TiV3C3 [R3m], under biaxial strain of +3% in the (0001) plane, other dimensions fixed by r2SCAN -> calculated band gap 0.0 eV